Compound & Case & Theory & Remark & Result \\
\hline
vacuum-separated Hf0.5Zr0.5O2 (211) slab containing 5 cation planes and constructed from the antipolar orthorhombic structure (space group Pbca) & Miller indices referred to a 10.0 × 5.2 × 5.1 Å cell, alternating Hf and Zr planes, under -1.5% biaxial strain, clean surfaces & r2SCAN+rVV10 & not checked against measurements & layer-resolved ECoN, cation layer 1 from the higher-E_vac surface 5.8; layer-resolved ECoN, cation layer 2 from the higher-E_vac surface 6.8; layer-resolved ECoN, cation layer 3 from the higher-E_vac surface 6.8; layer-resolved ECoN, cation layer 4 from the higher-E_vac surface 6.8; layer-resolved ECoN, cation layer 5 from the higher-E_vac surface 5.8 \\
the reaction SiI3N(CH3)2* → SiI2N(CH3)2* + I* on Si-terminated ZrSi2(021) (axes c < a < b) & - & rev-vdW-DF2 & not checked against measurements & reaction energy E_rxn, non-interacting separate adsorbates -1.77 eV \\